Within r2SCAN, an O atom (bonded to 2 In and 1 Zn; 3.25 Å from the defect) at an O vacancy (charge 0; the missing O was bonded to 2 Ga and 1 Zn; nearest metals Zn at 1.5 Å, Ga at 1.5 Å, Ga at 2.6 Å, In at 3.3 Å and In at 3.8 Å) in low-density amorphous structure of InGaZnO4 at 5.24 grams per cubic centimetre (remark: not checked against measurements; a learned potential made the glass; includes a lasting rearrangement of the glass; with the core hole its sign may differ) is found to have an initial-state O 1s binding energy relative to the average for oxygen in the defect-free film of -0.66 eV and an initial-state oxygen 1s core-electron binding energy minus that of the same atom without the defect of -0.05 eV. Within r2SCAN, an In atom (with a share of the trapped electrons; neighbours O at 2.11, 2.22, 2.22, 2.37 and 2.39 Å; nearest metal Ga at 2.77 Å; 1.86 Å from the defect) at an O vacancy holding one H (charge -1; as H on metal; the missing O was bonded to 1 In and 2 Ga; nearest metals Ga at 1.4 Å, In at 1.9 Å, Ga at 2.1 Å, In at 3.4 Å and Ga at 3.5 Å) in non-crystalline In–Ga–Zn oxide with [In]:[Ga]:[Zn] = 1:4:1 (remark: a learned potential made the glass; metals trap two of the electrons, and in HSE06 such forms are almost never as stable as charge +1) is found to have an excess s-electron population in the atomic sphere over that of the same atom in the absence of the defect of 0.12. Al(hfac)(CH3)2 adsorbed on Rh(111) (hfac: hexafluoroacetylacetonate) was studied in detailed balance with unit sticking on rev-vdW-DF2 (remark: this method missed its lab check on binding energies; a bond is so stretched that an adsorbate may be little more than its pieces; some starts fell apart, so it may be short-lived), where its log10(kd/s⁻¹) for desorption at 200 °C equals -7.2, its log10(kd/s⁻¹) for desorption at 300 °C equals -2.4 and its log10(kd/s⁻¹) for desorption at 400 °C equals 1.0. CaTiO3 perovskite with 2 Y on Ti sites and 1 oxygen vacancy per 8 f.u. (lowest-energy configuration found, zero stress, space group P1, pseudocubic axes with a ≤ b ≤ c) was studied in PBEsol (remark: the same calculation in r2SCAN+rVV10 missed its lab check; the cell is polar, so this may be a frozen ferroelectric's response), where its a-axis soft-mode frequency equals 128 cm-1, its ω_soft (E ∥ b) equals 106 cm-1, its soft-mode wavenumber along c equals 78 cm-1, its soft-mode fraction of the ionic dielectric tensor component ε_ion,aa equals 0.07, its fraction of the b-axis ionic permittivity due to the soft mode equals 0.08 and its ratio of the soft-mode dielectric strength to the ionic permittivity along c equals 0.07.